Computed values

Task: estimate the r2SCAN+rVV10 result for the Pt(111)/wz-AlN(0001)/Pt(111) heterostructure under short-circuit conditions (8 cation planes thick, fcc Pt strained to fit the film, single domain, with 1/3 O added for each outermost cation at its top interface, polarized toward the top interface, at the interface that the polarization points toward) (remark: not checked against measurements; an electrode reconstructed; an interface reacted).
Answer: number of contacts per unit area between film N and electrode Pt atoms 12.0 per nm², minimum N(film)–Pt(electrode) interatomic distance d_min 1.95 Å, mean contact distance d(N_film–Pt_electrode) 1.99 Å, number of contacts per unit area between film Al and electrode Pt atoms 20.0 per nm², minimum Al(film)–Pt(electrode) interatomic distance d_min 2.43 Å and mean contact distance d(Al_film–Pt_electrode) 2.65 Å

Task: estimate the r2SCAN+rVV10 result for the Pt(111)/wz-Al0.67Sc0.33N(0001)/Pt(111) heterostructure under short-circuit conditions (8 cation planes thick, ordered alloy with zigzag chains of the rarer cation, fcc Pt strained to fit the film, abrupt single-domain model, with Ru in place of the metal of the electrode's first plane at its top interface, polarized toward the top interface, at the interface that the polarization points away from) (remark: not checked against measurements).
Answer: number of contacts per unit area between film N and electrode Pt atoms 10.9 per nm², minimum N(film)–Pt(electrode) interatomic distance d_min 2.09 Å, mean contact distance d(N_film–Pt_electrode) 2.12 Å, number of contacts per unit area between film Sc and electrode Pt atoms 14.5 per nm², minimum Sc(film)–Pt(electrode) interatomic distance d_min 2.65 Å and mean contact distance d(Sc_film–Pt_electrode) 3.31 Å